Task: estimate the r²SCAN result for Al1 Cd1 In1 Se3 Te1 (P1, no. 1) (+1.2% [100] uniaxial strain).
Answer: lowest zone-center optical phonon frequency (negative if imaginary) 55.25 1/cm, orientationally averaged electronic relative permittivity εr,∞ 6.517 and n∞ (orientational average) 2.553

Q: What does r²SCAN give for the yttrium cobalt phosphide YCo2P2 (I4/mmm, no. 139) (-1.6% (100) biaxial strain)?
A: The lowest zone-center optical phonon frequency (negative if imaginary) is 170.6 1/cm.

Task: estimate the r²SCAN result for Ag2SnPbBr6 (Cm) (-1% biaxial strain in the (001) plane).
Answer: lowest zone-center optical phonon frequency (negative if imaginary) 16.33 1/cm, orientationally averaged electronic relative permittivity εr,∞ 4.059 and n∞ (orientational average) 2.015

In the lab, unstrained MgTiO3 (geikielite (hexagonal), R-3) shows a refractive index of 2.19 (mean index).
Task: estimate the PBEsol result for magnesium titanium trioxide (Pnma, no. 62) (keeping the MgSiO3 lattice).
Answer: lowest zone-center optical phonon frequency (negative if imaginary) -97.64 1/cm, orientationally averaged electronic relative permittivity εr,∞ 6.037 and n∞ (orientational average) 2.457

Q: What does PBEsol give for the aluminum cobalt germanide AlCo3Ge2 (P6/mmm, no. 191)?
A: The lowest zone-center optical phonon frequency (negative if imaginary) is 136.1 1/cm.

Task: estimate the r²SCAN result for intermetallic Nb3Zn (Pm-3m, no. 221).
Answer: lowest zone-center optical phonon frequency (negative if imaginary) 181.7 1/cm

Task: estimate the MACE-MPA-0 (machine-learned potential) result for intermetallic Rh3IrAl4 (P4/mmm, no. 123).
Answer: lowest zone-center optical phonon frequency (negative if imaginary) 79.67 1/cm

Task: estimate the PBEsol result for ordered TiTa2.5Nb0.5 (I4/mmm, no. 139).
Answer: lowest zone-center optical phonon frequency (negative if imaginary) 62.86 1/cm, ab-plane electron-phonon resistivity at 300 K 37.24 μΩ·cm, 300 K lattice-scattering resistivity along c 32.08 μΩ·cm, λ 1.619 and electronic mean free path ℓ at 300 K 1.571 nm

Task: estimate the PBEsol result for Cs2 F6 Rb1 Sb1 (Fm-3m, no. 225).
Answer: lowest zone-center optical phonon frequency (negative if imaginary) -74.25 1/cm, orientationally averaged electronic relative permittivity εr,∞ 2.471, n∞ (orientational average) 1.572 and optical anisotropy Δn (ne − no) 0.000

Task: estimate the r²SCAN result for intermetallic AlPd2Cu (Fm-3m, no. 225).
Answer: lowest zone-center optical phonon frequency (negative if imaginary) 149.5 1/cm

Task: estimate the HSE06 result for intermetallic TiCuZnAl (Pmmm, no. 47) (remark: doubtful: it relaxed to a cell whose proportions differ from the given one's by over 8%).
Answer: lowest zone-center optical phonon frequency (negative if imaginary) 118.4 1/cm

Task: estimate the r²SCAN result for the cesium yttrium telluride CsYTe2 (P63/mmc, no. 194).
Answer: lowest zone-center optical phonon frequency (negative if imaginary) 28.61 1/cm, lattice thermal conductivity (κxx + κyy + κzz)/3 at 300 K 1.846 W/(m·K), phonon thermal conductivity κph in the plane normal to c at 300 K 2.127 W/(m·K), c-axis lattice thermal conductivity at 300 K 1.284 W/(m·K) and κl,avg (300 K, no isotope scattering) 1.853 W/(m·K)